Computed values

1. Hf3SnS8 (P2): HSE06 energy of mixing from SnS2 and HfS2 in the Pbcn structure 5.917 meV/atom
2. MgPt₂Ga (No. 139): HSE06 density of states within about 0.2 eV of the Fermi level 0.175 states/eV per atom, mean Fermi velocity 13.00 10⁵ m/s, shear modulus (Hill average) 67.86 GPa, Young's modulus (Hill average) 179.6 GPa, elastic constant C11 225.3 GPa, elastic constant C12 165.2 GPa
3. ZrTe2 (R-3m), -1.2% uniaxial strain along [11-20]: r2SCAN+D3(BJ) (remark: without LO-TO splitting) highest zone-center phonon frequency 217 cm-1
4. Zr₂S₂SeTe (No. 156): rVV10 lowest optical phonon at the zone centre (negative if imaginary) 25.24 cm⁻¹
5. CdMg3Se2STe (Cm): HSE06 (remark: doubtful) hole mass (harmonic mean over directions) 0.559 m_e
6. MnAlTe (F-43m): LDA+SOC (remark: not the ground state) net magnetic moment 1.2 μB/atom
7. Mg6NiPtPd4 (I4/mmm): BEEF-vdW elastic Debye temperature 253.3 K
8. Mg6AuGa (I4/mmm): optB86b-vdW volume 20 Å³/atom
9. HfZrNb₂Ge₂ (No. 107): mBEEF formation energy -0.7 eV/atom
10. Ba4GeP (P4/mmm), +1.8% shear strain between [110] and [001]: HISS (remark: without LO-TO splitting) highest zone-center phonon frequency 191 cm-1
11. Nb₂WMo (No. 123): PBEsol volume 16 Å³/atom
12. PdSb₂ (No. 58), uniaxial strain ∥ [010]: +1.2%: SCAN density of states within about 0.2 eV of the Fermi level 0.363 states/eV per atom, energy relative to the unstrained cell 1.634 meV/atom, uniaxial stress, positive in tension 1.737 GPa
13. Pt2AgGa (P4/mmm): PBEsol resistivity times mean free path, ρλ (mean over directions) 11.93 10⁻¹⁶ Ω m², resistivity times mean free path, ρλ (in the basal plane) 14.09 10⁻¹⁶ Ω m², resistivity times mean free path, ρλ (along c) 9.136 10⁻¹⁶ Ω m², Poisson's ratio (Hill average) 0.361, longitudinal speed of sound in a polycrystal 4.145 km/s, transverse speed of sound in a polycrystal 1.931 km/s
14. SrHfO₃ (No. 63), +1% (001) biaxial strain: r2SCAN energy relative to the unstrained cell 2.651 meV/atom, mean in-plane stress, positive in tension 3.087 GPa
15. SrYAg₂ (No. 123), lattice fixed to that of SrCaAg₂: PBEsol phonon-limited resistivity at 300 K 22 μΩ cm
16. HfTe (No. 109), +4.5% [110]/[001] shear strain: MACE-MPA-0 (machine-learned potential) lowest optical phonon at the zone centre (negative if imaginary) 82.48 cm⁻¹